Simulation summary

compound	space group	system	method	remark	ω_max(Γ) [1/cm]
rhombohedral CsRb2AsF6	R3, No. 146	in the CsRb2SbF6 lattice	SevenNet-0 (machine-learned potential)	without LO-TO splitting	475
orthorhombic InAuSb2	Pmm2, No. 25	-	HSE06	doubtful: the cells may differ in a second way, such as a distortion that only some of them made, so their differences needn't come from the stated change; without LO-TO splitting	142
rhombohedral NaRhCl6	R-3, No. 148	-	HSE06	without LO-TO splitting	335
orthorhombic WMoRhCu	Pmmm, No. 47	-	MACE-MPA-0 (machine-learned potential)	without LO-TO splitting	219
OsCuAl	P4/nmm	-	r²SCAN	without LO-TO splitting	328
MoAl4	I4/m	-	MACE-MPA-0 (machine-learned potential)	without LO-TO splitting	319
tetragonal ScZr2Al	P4/mmm, No. 123	-	PBEsol	without LO-TO splitting	287
tetragonal Ag2ScGaSe4	I-4, No. 82	-	PBEsol	without LO-TO splitting	277